DFT results

When the point defect S_Br in B1 RbBr (x_S = 12.5%) is calculated with PBEsol, the net spin magnetic moment per cell is 1 μB and the largest local magnetic moment (spin contribution) is 0.432 μB.

We ran r2SCAN on the point defect P_O in ilmenite-type LiAsO3 in R-3 (on 1 of 24 sublattice sites) and found that its net spin magnetic moment per cell is 1 μB and its largest local magnetic moment (spin contribution) is 0.401 μB.